Calculated properties

At the r2SCAN+rVV10 level, BaSr2SnO (P4/mmm) (remark: metallic, and in good metals electrons carry most of the heat) shows a B/G ratio of 1.33, a longitudinal sound velocity vL of 4.28 km s⁻¹, a shear sound velocity of 2.62 km s⁻¹, an average speed of sound of 2.89 km s⁻¹, a characteristic Debye temperature Θ of 281 K and a lower limit of lattice thermal conductivity of 0.56 W/mK.

At the r2SCAN meta-GGA level, Zr3Ti3CoSe2 (P-62m) shows a rigidity modulus of 79.5 GPa, a Young's modulus of elasticity of 200 GPa, a Poisson's ratio (μ) of 0.26, a ρ of 6.77 g cm⁻³, a hydrostatic bulk modulus of 140 GPa and a universal elastic anisotropy index of 0.15.

According to r2SCAN meta-GGA, LiAgPu2S4 (P2/m) has a hole effective density of states (Nv) at 300 K of 1.7e+19 per cm³, an energy separation to the next valence band of the same spin of 0.13 eV and an energy separation between the spin-up and spin-down valence-band maxima of 1.13 eV.

According to r2SCAN shifted to the HSE06 gap, LiOsO2F2 (P21/c) has a static refractive index n(0) of 2.70, a clamped-ion dielectric permittivity ε(∞) of 7.31, an optical constant n at 589 nm of 4.37, an optical anisotropy Δn in the long-wavelength limit of 0.851, an optical anisotropy Δn (589 nm) of 2.877 and a photon energy at which the direct absorption coefficient reaches 1 μm⁻¹ of 2.07 eV.